r2SCAN run on substitutionally Al-doped MgZnO2 (Pmc21, 12.5% of Mg sites, 2.6×10²¹ cm⁻³), ordered alloy, periodic array of neutral dopants, at the undoped r2SCAN lattice, no spin-orbit coupling (remark: not checked against measurements) finished: E_F − E_C (rigid-band approximation, undoped host at the same electron concentration) = 1.563 eV, DOS at the Fermi level in the rigid-band approximation (undoped host, same electron density) = 3.4e+21 per eV per cm³
PBEsol on rescaled r2SCAN geometries run on AuAl2 (Fm-3m, no. 225), B bound to the Al vacancy, B next to 7 Al and 1 Au, one Au atom moved from its own site to a site of Al (remark: not checked against measurements; the lowest interstitial has a host atom off its site, which may take a high barrier to reach) finished: interstitial B–vacancy binding energy without zero-point correction (positive = attractive) = 2.23 eV, trapping energy of interstitial boron at the vacancy (positive if trapping is favourable, including r2SCAN zero-point energy) = 2.23 eV
RPBE//r2SCAN+rVV10 run on β-Si3N4(0001) slab capped with 6.0 NH2/nm² and 6.0 NH/nm², etch step (*N)2(*NH)SiF + HF(g) → (*N)2SiF2···*NH2 (HF adding across the Si-N back bond (to *NH); biaxially strained by +2%), 1.56 nm² cell (remark: r2SCAN+rVV10 missed its lab check on barriers; a higher saddle may lie on the way) finished: energy barrier from the adsorbed reactants to the transition state = 1.54 eV
r2SCAN run on GaN, lithium–zinc defect pair (Li_{i}–Zn_{Ga}), charge 0 finished: Bader partial charge q on one nitrogen atom lying 1.7 Å from the defect center = -1.65 e, mean Bader charge on 2 N atoms at 2.0 Å from the defect centre = -1.61 e, mean Bader charge on 4 Ga atoms at 2.7 Å from the defect centre = 1.58 e, mean Bader charge on 2 N atoms at 2.9 Å from the defect centre = -1.66 e, Bader partial charge q on one nitrogen atom lying 3.0 Å from the defect center = -1.60 e, Bader partial charge q on one nitrogen atom lying 3.1 Å from the defect center = -1.62 e
optB88-vdW//rev-vdW-DF2 run on the reaction AlHF* → AlH* + F* on Pt(111) (remark: this method puts whole depositions too far uphill) finished: reaction energy E_rxn, non-interacting separate adsorbates = 1.47 eV
RPBE//rev-vdW-DF2 run on the reaction Cu(dmap)2* → Cu(CH3N(CH3)CH2CH(CH2)O)(dmap)* + H* on Al-terminated θ-CuAl2(001) precovered with 5.5 C2H5 per nm², 1.83 nm² cell, dmap: 1-dimethylamino-2-propoxide (remark: the surface itself rearranges; the layer rearranges into a higher form than its reference, and a lower one may exist; an adsorbed state may be short-lived; it may split as it lands; the reactant is unbound in this method, so this means little) finished: intrinsic activation energy of the surface step, from the adsorbed reactant = 1.50 eV
r2SCAN run on InGaZnO4 with an amorphous structure, Zn atom (bonded to 3 O; 3.16 Å from the defect) at an O vacancy with one H 3.5 Å away (charge -1; as H on metal; the missing O was bonded to 3 In and 1 Zn; the metals nearest to the vacant site are Zn at 1.5 Å, Zn at 1.7 Å, Zn at 1.8 Å, Zn at 2.4 Å and Zn at 3.2 Å) (remark: not checked against measurements; a learned potential made the glass; metals trap two of the electrons, and in HSE06 such forms are almost never as stable as charge +1; includes a lasting rearrangement of the glass; without the cell's charged background, about 0.2 eV higher per unit of positive charge; with the core hole its sign may differ) finished: ΔE_B(Zn 1s, initial state) with respect to the pristine-film Zn average = 0.98 eV, initial-state Zn 1s core-level binding energy shift relative to the same atom in the defect-free structure = 0.08 eV
PBEsol on HSE06 geometries run on wurtzite AlN (P63mc), Sc on Al's site next to interstitial H, charge 0, spin 1/2, about Cs symmetry, nucleus: Sc with 1 H at 2.03 Å and 4 N at 2.05 to 2.11 Å, part of the defect, 2.03 Å from the atom with the most spin (remark: transition-metal guests' couplings missed their lab check; this charge is never the stable one) finished: scandium-45 isotropic hyperfine constant = -7.36 MHz, anisotropic hyperfine constant b of ⁴⁵Sc (A∥ = a + 2b) = 13.0 MHz
RPBE//rev-vdW-DF2 run on surface reaction CH3CH2I_ads → CH2CH2I_ads + H_ads on Mo(110) with 10.7 × 10¹⁴ cm⁻² of preadsorbed F, 1.12 nm² cell (remark: the layer has a lower arrangement that the search missed; the barrier may be too high, as the path starts above the reactants' lowest state; the layer rearranges into a higher form than its reference, and a lower one may exist) finished: intrinsic activation energy of the surface step, from the adsorbed reactant = 1.33 eV
ωB97X-D3(BJ) run on gaseous Y(NMe2)2(OH)⁺, doublet, cation of: bis(dimethylamido)(hydroxo)yttrium finished: smallest yttrium–nitrogen internuclear separation (central atom to ligand) = 2.068 angstrom, longest Y–N distance from the central atom to a ligand = 2.401 angstrom, yttrium–oxygen distance = 1.979 angstrom, ∠N–Y–N = 103 °, smallest ∠(N–Y–O) = 102 °, largest nitrogen–yttrium–oxygen bond angle = 116 °
r2SCAN with HSE06 band edges run on YAG (Y3Al5O12), scandium at the aluminum position, on the 16a site with 6 O neighbours at a mean 1.92 Å finished: only stable charge state = 0.00 e
r2SCAN run on non-crystalline In–Ga–Zn oxide with [In]:[Ga]:[Zn] = 2:1:3, O atom (bonded to 1 In and 2 Ga; 3.81 Å from the defect) at interstitial H (charge -1; as H on metal; nearest metals Zn at 1.7 Å, Ga at 1.8 Å, In at 2.6 Å, Ga at 3.0 Å and Zn at 3.0 Å) (remark: not checked against measurements; a learned potential made the glass; usually not the lowest form at this charge; without the cell's charged background, about 0.2 eV higher per unit of positive charge; with the core hole its sign may differ) finished: ΔE_B(O 1s, initial state) with respect to the pristine-film O average = 0.17 eV, initial-state O 1s core-level binding energy shift relative to the same atom in the defect-free structure = -0.10 eV
HSE06 ΔSCF on r2SCAN+rVV10 geometries run on amorphous SiO2 with a surface fluorine density of 4.1 nm⁻², Cl atom (bonded to Al) of intact adsorbed AlMe2Cl, coverage 0.69 per nm² (remark: its lab check passed, but had no case like this; one small patch, and a learned potential made the glass; the surface is metastable, as it has a lower form; at best metastable, as a reacted form is lower) finished: E_B(Cl 2p3/2) (adsorbate-free surface E_vac = 0, calibrated to one experimental line) = 204.41 eV
r2SCAN+rVV10 run on bare Ru(0001), band of the rock of CH2 bonded to C and Ru (mixed with the bend of CH bonded to two C, Pt and Ru; twist of CH2 bonded to C and Ru; the higher in wavenumber of 2 such; one mode per cell) at the reacting site after the step Pt(MeCp)Me3 → C9H15Pt* + H* (Pt(MeCp)Me3 dissociates at a C-H bond of the ring's methyl), 1.0 nm² cell (remark: the product may have lower forms) finished: relative contribution of the named vibration to the band = 36 %
DD-PBE0 on HSE06 geometries run on rutile SnO2, fluorine–aluminum defect pair (F_{O}–Al_{Sn}), charge +1, spin 1/2, about Cs symmetry, nucleus: Sn with 6 O at 2.05 to 2.11 Å, 4.62 Å from the atom with the most spin, mean of 2 alike (remark: the isotropic part lacks core polarization) finished: isotropic component of the tin-119 hyperfine tensor = 28.7 MHz, ¹¹⁹Sn dipolar hyperfine coupling T (A∥ = a_iso + 2T) = -1.82 MHz
BEEF-vdW on rev-vdW-DF2 geometries run on OH-terminated 4H-SiC(0001), one OH per outermost Si atom, ordered monolayer of the silanetriol C7H10O3Si (O-H* + R-Si(OH)3 → O-Si(OH)2R* + H2O, R = benzyl), 4.88 molecules per nm², 2 per cell (remark: this kind of calculation missed its lab check; on the hexagonally stacked one of this polytype's two terraces; such changes were mostly too negative; the silanes aren't cross-linked; the uncoated slab has two close forms, which differ in work function) finished: WF shift vs. uncoated substrate (flat-band vacuum-level step) = 0.08 eV
RPBE//r2SCAN+rVV10 run on bare Al(111), reaction GaMe3 → GaMe2* + Me* (dissociative adsorption), 1.10 nm² cell (remark: not checked against measurements) finished: adsorption energy of the reactant before it reacts (negative values mean binding) = 0.33 eV, ΔE_rxn from the separated reactants to the product = 0.20 eV
r2SCAN run on amorphous In-Ga-Zn oxide (In:Ga:Zn = 2:1:1), H on metal at an O vacancy holding two H (charge 0) (remark: such values missed their lab check, which had only other elements; a learned potential made the glass; some sites include a lasting rearrangement of the glass) finished: average absolute value of C_Q(²H) across 16 sites = 0.059 MHz, smallest ²H NMR quadrupolar coupling magnitude C_Q in a set of 16 sites = 0.026 MHz, maximum magnitude of the ²H quadrupolar coupling constant C_Q over 16 sites = 0.089 MHz, 1σ spread in the magnitude of C_Q(²H) across 16 sites = 0.021 MHz, mean magnitude of the nuclear quadrupole coupling constant C_Q of ²H over the 4 sites bonded to 2 In = 0.060 MHz, mean magnitude of the nuclear quadrupole coupling constant C_Q of ²H over the 3 sites bonded to 2 In and 1 Zn = 0.042 MHz
r2SCAN+rVV10 run on tetragonal (P42/nmc) ZrO2 with Sc on 6.25% of the cation sites and H on 3.12% of the anion sites, stress-free, one quasi-random Zr30Sc2O62H2 cell (remark: not checked against measurements) finished: mean electronic dielectric constant = 5.11
HSE06 run on C-for-Si substitution in the near-interface region of the Al2O3/4H-SiC(0001) stack, 0.6 Å into the 4H-SiC from interface 2, the C face, (000-1), of 4H-SiC against Al2O3, at a site bonded to 4 C (remark: one site in one model) finished: total spin moment in charge state +2 = 0.00 Bohr magnetons, length of the shortest bond formed by the C atom, with C, in the +2 charge state = 1.294 angstrom, IAO partial charge on C (charge state +2) = 0.10 e
r2SCAN-D4//rev-vdW-DF2 run on solid Sc(C12H19N2)(C5H5)2 (C12H19N2 has SMILES CC(C)N=C([N-]C(C)C)C1=CC=CC1), molecular crystal, space group P21/c, 4 formula units per primitive cell, hypothetical packing copied from the Y analogue (remark: the same calculation in rev-vdW-DF2 missed its lab check on differences between like compounds) finished: sublimation energy excluding zero-point and thermal contributions = 120.3 kJ/mol, ΔH_subl at 298 K (est., static energy less 2RT) = 115.3 kJ/mol, ΔE_disp (D4 part of the static sublimation energy) = 81.5 kJ/mol
HSE06-D3(BJ)//r2SCAN+rVV10 run on α-Al2O3(0001) bearing 15.3 bridging OH per nm² (hydroxylated), reaction O-H* + (O)2SiH2* → (O)3SiH* + H2 (later ligand exchange; following O-H* + SiH2Cl2 → O-SiH2Cl* + HCl and then O-H* + O-SiH2Cl* → (O)2SiH2* + HCl; the grafted Si is bonded to two O of the surface), 1.37 nm² cell (remark: r2SCAN+rVV10 missed its lab check on barriers) finished: activation energy = 1.32 eV, E_a,rev (from adsorbed products) = 1.60 eV
harmonic transition-state theory on r2SCAN+rVV10//rev-vdW-DF2 run on the reaction ScCp2Cl* → ScCp2* + Cl* on Al/Sc-terminated Al3Sc(111) precovered with 10.3 Sc per nm², 2.03 nm² cell (remark: the same calculation in rev-vdW-DF2 missed its lab check on clean surfaces' barriers; may include the slab's own magnetism; the program warned about an electronic state; may be too fast, as any rise to the separated fragments isn't counted) finished: log10 of the reactive uptake coefficient per gas-surface collision at T = 300 °C = 0.0
RPBE on rescaled r2SCAN geometries run on TaC (Fm-3m, no. 225), suspended 0.79 nm diameter [110]-oriented nanowire, 14 atoms per repeat, as Ta7C7 (remark: functionals differ widely on its moments) finished: maximum magnetic moment per atomic site = 0.27 Bohr magnetons, algebraically smallest magnetic moment on any atom (largest moment defined as positive) = -0.01 Bohr magnetons, Σμ_i over all atoms in the 14-atom cell = 0.72 Bohr magnetons
r2SCAN run on HfZrO4 (Pc, no. 7), tantalum–scandium defect pair (Ta_{Hf}–Sc_{Hf}), polar orthorhombic phase, Hf and Zr in alternate (001) planes, charge 0 (remark: such values missed their lab check) finished: initial-state O 1s core-level binding energy shift relative to the pristine crystal for an atom 1.2 Å from the defect center = -0.04 eV, initial-state O 1s core-level binding energy shift relative to the pristine crystal for an atom 1.3 Å from the defect center = 0.23 eV, initial-state O 1s core-level binding energy shift relative to the pristine crystal for an atom 2.3 Å from the defect center = 0.26 eV, initial-state O 1s core-level binding energy shift relative to the pristine crystal for an atom 2.7 Å from the defect center = -0.23 eV, O 1s BE shift vs. the defect-free crystal in the initial-state approximation (single atom 2.9 Å from the defect centre, 3rd highest in value of 3 environments at this distance) = -0.22 eV, O 1s BE shift vs. defect-free bulk in the initial-state approximation (single atom 2.9 Å from the defect centre, 2nd highest in value of 3 environments at this distance) = -0.16 eV
PBEsol ΔSCF on HSE06 geometries run on amorphous HfO2 on an amorphous InGa3Zn2O8 substrate, O atom (bonded to 2 Ga at 1.89 to 1.96 Å, 1 In at 2.14 Å and 1 Zn at 2.22 Å; 3.6 Å from the defect's centre; 2.6 Å into the amorphous InGa3Zn2O8 from the interface) at an O vacancy with 2 N in place of 2 O beside it (charge +6; 0.5 Å into the amorphous InGa3Zn2O8 from the interface) in a stack (remark: atoms' shifts narrowly missed their lab check; one small model of the interface; includes a wider rearrangement of the stack; an unsure alignment; atoms move off their sites; the defect has rebonded away from its first site) finished: O 1s core-level shift (CLS) referenced to the same atom in the defect-free cell = 1.62 eV, ΔE_B^initial(O 1s) vs. the same atom without the defect = 1.80 eV, final-state relaxation contribution to the O 1s BE shift vs. the same atom with no defect = -0.18 eV
r2SCAN+rVV10 run on orthorhombic Pca2_1 Hf0.5Zr0.5O2:Sr (3.12% of cation sites) with compensating vacancies on 1.56% and additional uncompensated vacancies on 3.12% of the O sites, stress-free, one quasi-random Zr16Hf15SrO61 cell finished: ⟨Z*⟩ of Sr = 2.33 e, ⟨Z*⟩ of Hf = 5.27 e, ⟨Z*⟩ of Zr = 5.09 e, ⟨Z*⟩ of O = -2.67 e
r2SCAN-D4/SMD//B3LYP-D4 run on aqueous-phase Si–Ge bond scission by HF + H3O⁺ in the SiGe model cluster Si(GeH3)2(OH)-GeH3, 3 further explicit waters, etchant at 1 mol/L, its parts already together, associative path (remark: this method missed its lab check) finished: Gibbs free energy of association of the separated reactants into the reactant complex at 25 °C = 19.7 kJ/mol, ΔG at 25 °C from the separated reactants to the first transition state (Si–F bond formation with hydrogen transfer) = 49.7 kJ/mol, ΔG(INT1, adduct) at 25 °C relative to separated reactants = 45.7 kJ/mol, free-energy change from the separated reactants to the second transition state (Si–Ge bond scission accompanied by hydrogen transfer) at 25 °C = 109.0 kJ/mol, Gibbs free energy of the second intermediate (bond cleaved, new group on the central atom) relative to the separated reactants at 25 °C = 85.4 kJ/mol, relative Gibbs energy of the post-reaction complex (25 °C, separated reactants as zero) = -61.3 kJ/mol
ωB97M-V//ωB97X-D3(BJ) run on gas-phase dissociative ionization e⁻ + Sn(iPr)(NMe2) → Sn(iPr) + NMe2⁺ (rearranged) + 2 e⁻ (remark: not checked against measurements) finished: E_th (thermochemical, 0 K) = 8.45 eV
LC-ωPBE-D3(BJ)/SMD//B3LYP-D4 with no outer waters run on the aqueous conversion of [TiCl4(OH)(H2O)]²⁻ (octahedral, doublet) to [TiCl4(OH)]²⁻ (trigonal bipyramidal, doublet), balanced by liquid water (remark: not checked against measurements) finished: ΔG° at 25 °C = 2.7 kJ/mol
LAK on r2SCAN geometries run on non-crystalline In–Ga–Zn oxide with [In]:[Ga]:[Zn] = 1:2:1, Ga atom (bonded to 5 O; 3.85 Å from the defect) at interstitial H (charge -1; as H on metal; nearest metals Ga at 1.6 Å, Zn at 2.1 Å, In at 2.8 Å, Zn at 3.0 Å and Zn at 3.2 Å) (remark: such values missed their lab check; a learned potential made the glass; usually not the lowest form at this charge) finished: NQCC C_Q for Ga-71 = -23.4 MHz
r2SCAN run on amorphous In-Ga-Zn oxide (In:Ga:Zn = 5:1:6), O atom (bonded to 4 In; to 3 In without the defect; 3.75 Å from the defect) at interstitial H (charge -1; as a hydroxyl; nearest metals In at 2.6 Å, In at 2.6 Å, In at 2.6 Å, Ga at 2.7 Å and Zn at 2.9 Å) (remark: not checked against measurements; a learned potential made the glass; it may ionize in a larger cell; metals trap two of the electrons, and in HSE06 such forms are almost never as stable as charge +1; includes a lasting rearrangement of the glass; without the cell's charged background, about 0.2 eV higher per unit of positive charge; with the core hole its sign may differ) finished: ΔE_B(O 1s, initial state) with respect to the pristine-film O average = -0.43 eV, initial-state O 1s core-level binding energy shift relative to the same atom in the defect-free structure = 0.21 eV